DFT results

Calculations on an O atom (bonded to 1 In and 2 Ga; to 3 Ga without the defect; 3.14 Å from the defect) at an O vacancy holding one H (charge +1; as H on metal; the missing O was bonded to 1 In and 2 Ga; nearest metals Ga at 1.8 Å, In at 2.3 Å, Ga at 3.0 Å, Ga at 3.6 Å and Ga at 3.7 Å) in amorphous In-Ga-O with In:Ga = 1:5 with LAK on r²SCAN geometries (remark: such values missed their lab check; a learned potential made the glass; includes a lasting rearrangement of the glass; the sign means little, as η is near 1) yield a quadrupole coupling C_Q of ¹⁷O of 4.18 MHz.